Calculated properties

formula	symmetry	method	ΔE_mix vs. R3̄ Sc₄Ti₃O₁₂ and R3̄ Sc₄Zr₃O₁₂ [meV atom⁻¹]
Sc4ZrTi2O12	R-3	GGA-PBE	-6.460